First-principles data

crystal  symmetry  case  method  remark  result
HfTaV2S8  P2/m  two-dimensional (2D) nanosheet, 1 ML  r2SCAN+D3(BJ)  -  ⟨dNN⟩ 2.419 angstrom; z_max − z_min of the atomic positions 2.946 angstrom; a-axis lattice constant 3.422 angstrom; unit cell dimension b 11.86 angstrom
Ag4Cu3(101)  I4/mmm  thickness t = 8.4 Å  DFT (r2SCAN)  -  ⟨dNN⟩ 2.598 angstrom; separation of the film's two opposite outermost atomic planes 7.404 angstrom; shortest interatomic distance d_min 2.426 angstrom
SrIr2As2  I4/mmm  (100) surface, 8.1 Å film  DFT (r2SCAN)  -  ⟨dNN⟩ 2.588 angstrom; separation of the film's two opposite outermost atomic planes 6.809 angstrom; shortest interatomic distance d_min 2.362 angstrom
Co3Pd(100)  I4/mmm  thickness t = 3.6 Å  DFT (r2SCAN)  -  ⟨dNN⟩ 2.430 angstrom; separation of the film's two opposite outermost atomic planes 2.261 angstrom; shortest interatomic distance d_min 2.396 angstrom
SrLa2(110)  I4/mmm  thickness t = 5.3 Å  DFT (r2SCAN)  -  ⟨dNN⟩ 3.634 angstrom; separation of the film's two opposite outermost atomic planes 3.390 angstrom; shortest interatomic distance d_min 3.427 angstrom
Pt2GeSn(100)  Pmmn  thickness t = 7.9 Å  DFT (r2SCAN)  -  ⟨dNN⟩ 2.543 angstrom; separation of the film's two opposite outermost atomic planes 6.269 angstrom; shortest interatomic distance d_min 2.454 angstrom
Ta2BP(11-20)  P6_3/mmc  thickness t = 6.6 Å  DFT (r2SCAN)  -  ⟨dNN⟩ 2.270 angstrom; separation of the film's two opposite outermost atomic planes 5.399 angstrom; shortest interatomic distance d_min 2.170 angstrom
CdZn4Te5(100)  I-4  thickness t = 14.6 Å  hybrid DFT (HSE06)  -  ⟨dNN⟩ 2.603 angstrom; separation of the film's two opposite outermost atomic planes 14.62 angstrom; shortest interatomic distance d_min 2.462 angstrom
CeFe2P2  I4/mmm  (100) surface, 5.7 Å film  DFT (r2SCAN)  -  ⟨dNN⟩ 2.316 angstrom; separation of the film's two opposite outermost atomic planes 4.219 angstrom; shortest interatomic distance d_min 2.097 angstrom
Pd2AgCu3(101)  P4/mmm  thickness t = 11.4 Å  DFT (r2SCAN)  -  ⟨dNN⟩ 2.563 angstrom; separation of the film's two opposite outermost atomic planes 10.19 angstrom; shortest interatomic distance d_min 2.496 angstrom
BaVNiAs2(100)  I-4m2  thickness t = 4.0 Å  DFT-PBEsol  -  ⟨dNN⟩ 2.504 angstrom; separation of the film's two opposite outermost atomic planes 4.712 angstrom; shortest interatomic distance d_min 2.318 angstrom
BaSr4Ca8(110)  C2/m  thickness t = 10.3 Å  DFT (r2SCAN)  -  ⟨dNN⟩ 3.917 angstrom; separation of the film's two opposite outermost atomic planes 9.741 angstrom; shortest interatomic distance d_min 3.837 angstrom
Cu2ZnSiO4(010)  C2/m  thickness t = 4.2 Å  hybrid DFT (HSE06)  -  ⟨dNN⟩ 1.770 angstrom; separation of the film's two opposite outermost atomic planes 3.569 angstrom; shortest interatomic distance d_min 1.576 angstrom
CsClF6  R-3  (11-20) surface, 15.8 Å film  DFT (r2SCAN)  -  ⟨dNN⟩ 1.950 angstrom; separation of the film's two opposite outermost atomic planes 14.58 angstrom; shortest interatomic distance d_min 1.740 angstrom
Rb2AgNbS4  Fddd  (010) surface, 6.8 Å film  hybrid DFT (HSE06)  -  ⟨dNN⟩ 2.549 angstrom; separation of the film's two opposite outermost atomic planes 5.279 angstrom; shortest interatomic distance d_min 2.262 angstrom
Ca6Pd5Ag(010)  Cmmm  thickness t = 14.9 Å  DFT (r2SCAN)  -  ⟨dNN⟩ 2.953 angstrom; separation of the film's two opposite outermost atomic planes 12.83 angstrom; shortest interatomic distance d_min 2.870 angstrom
MgZn3SSe3(010)  Cm  thickness t = 10.0 Å  hybrid DFT (HSE06)  -  ⟨dNN⟩ 2.387 angstrom; separation of the film's two opposite outermost atomic planes 8.418 angstrom; shortest interatomic distance d_min 2.253 angstrom
BeZnTe2  Pmc21  (010) surface, 7.1 Å film  hybrid DFT (HSE06)  -  ⟨dNN⟩ 2.492 angstrom; separation of the film's two opposite outermost atomic planes 5.047 angstrom; shortest interatomic distance d_min 2.474 angstrom
B19 TiAu  Pmma  (100) surface, 13.8 Å film  DFT (r2SCAN)  -  ⟨dNN⟩ 2.789 angstrom; separation of the film's two opposite outermost atomic planes 11.53 angstrom; shortest interatomic distance d_min 2.754 angstrom
Rb2AgCl7  C2/m  (010) surface, 10.3 Å film  hybrid DFT (HSE06)  -  ⟨dNN⟩ 2.501 angstrom; separation of the film's two opposite outermost atomic planes 10.30 angstrom; shortest interatomic distance d_min 2.276 angstrom
Pd4AuZn5(110)  P4/mmm  thickness t = 8.1 Å  DFT (r2SCAN)  -  ⟨dNN⟩ 2.616 angstrom; separation of the film's two opposite outermost atomic planes 6.240 angstrom; shortest interatomic distance d_min 2.553 angstrom
FeCo2(10-10)  P-3m1  thickness t = 10.2 Å  DFT-PBEsol  -  ⟨dNN⟩ 2.329 angstrom; separation of the film's two opposite outermost atomic planes 8.931 angstrom; shortest interatomic distance d_min 2.230 angstrom
NiRhF6(10-10)  R-3  thickness t = 4.3 Å  DFT (r2SCAN)  -  ⟨dNN⟩ 1.888 angstrom; separation of the film's two opposite outermost atomic planes 4.796 angstrom; shortest interatomic distance d_min 1.759 angstrom
CaTl3(111)  Pm-3m  thickness t = 5.5 Å  DFT (r2SCAN)  -  ⟨dNN⟩ 3.276 angstrom; separation of the film's two opposite outermost atomic planes 2.887 angstrom; shortest interatomic distance d_min 3.251 angstrom
fluorite neptunia(110)  -  thickness t = 5.6 Å  DFT-PBEsol  -  ⟨dNN⟩ 2.241 angstrom; separation of the film's two opposite outermost atomic planes 3.662 angstrom; shortest interatomic distance d_min 2.194 angstrom
FeCoNi3  I4mm  (100) surface, 7.4 Å film  DFT (r2SCAN)  -  ⟨dNN⟩ 2.371 angstrom; separation of the film's two opposite outermost atomic planes 6.016 angstrom; shortest interatomic distance d_min 2.311 angstrom
V5Mn6Ge(010)  Cmmm  thickness t = 12.0 Å  DFT (r2SCAN)  doubtful  ⟨dNN⟩ 2.572 angstrom; separation of the film's two opposite outermost atomic planes 10.82 angstrom; shortest interatomic distance d_min 2.548 angstrom
BaAg2Sb2(110)  P4/nmm  thickness t = 7.2 Å  DFT (r2SCAN)  -  ⟨dNN⟩ 2.949 angstrom; separation of the film's two opposite outermost atomic planes 5.110 angstrom; shortest interatomic distance d_min 2.779 angstrom
Pt2PdTe6  -  (11-20)-oriented slab, ~10 Å slab cut parallel to {10-10} of the hexagonal parent structure, with Se occupying the outermost Te sites  DFT-PBEsol  -  ⟨dNN⟩ 2.592 angstrom; z_max − z_min of the atomic positions 8.629 angstrom; distance from a substituted site to the nearest host atom in the film 2.525 angstrom
CaThI6  C2/m  two-dimensional (2D) nanosheet, 1 ML  r2SCAN+D3(BJ)  -  ⟨dNN⟩ 3.076 angstrom; z_max − z_min of the atomic positions 4.328 angstrom; a-axis lattice constant 8.907 angstrom; unit cell dimension b 12.36 angstrom
Hf4TiZn5  P4/mmm  (101) surface, 12.6 Å film  DFT (r2SCAN)  -  ⟨dNN⟩ 2.775 angstrom; separation of the film's two opposite outermost atomic planes 12.00 angstrom; shortest interatomic distance d_min 2.684 angstrom
KNaC2  Pnma  (010) surface, 8.2 Å film  hybrid DFT (HSE06)  -  ⟨dNN⟩ 1.967 angstrom; separation of the film's two opposite outermost atomic planes 6.087 angstrom; shortest interatomic distance d_min 1.253 angstrom